| Compound | System | Functional | Remark | Reaction energy with each species adsorbed separately [eV] |
|---|---|---|---|---|
| the reaction Ru(cod)* + O* → Ru(cyclo[CCH2CH2CHCHCH2CH2CH])* + OH* on Ru(0001) | cod: 1,5-cyclooctadiene | r2SCAN+rVV10//rev-vdW-DF2 | this method puts whole depositions too far uphill | 0.25 |
| surface step MoO<sub>2</sub>Cl<sub>2</sub>* + Si* → MoO<sub>2</sub>Cl* + SiCl* on the (321) face of molybdenum | - | rev-vdW-DF2 | this method puts whole depositions too far uphill | 0.73 |